DFT results

| Crystal | Symmetry | System | Functional | Remark | Result |
|---|---|---|---|---|---|
| monoclinic Al2 Ga1 N4 Sc1 | Pm | - | r2SCAN+D3(BJ)-ATM | - | theoretical largest eigenvalue gap in the neighborhood of the Fermi level 3.723 eV; theoretical HOMO-LUMO energy gap ΔE_HL 3.723 eV |
| diamond-cubic germanium (001) | Fd-3m | 5.7 Å thick hydrogen-passivated film | MS2 | doubtful: it includes the strain energy of another functional's geometry | surface formation energy with respect to the bulk and H2 molecules 0.573 J/m^2 |